First-principles data

GaN (gallium nitride), substitutional Tc on the Ga site, charge state 0; r²SCAN (remark: such values missed their lab check); N 1s binding-energy shift from the defect-free crystal in the initial-state approximation (average of 3 atoms 2.0 Å from the defect center) 0.14 eV; initial-state ΔBE(N 1s) vs. defect-free crystal (single atom at r = 2.1 Å from defect center) 0.03 eV; initial-state ΔBE(N 1s) vs. defect-free crystal (single atom at r = 3.1 Å from defect center) 0.17 eV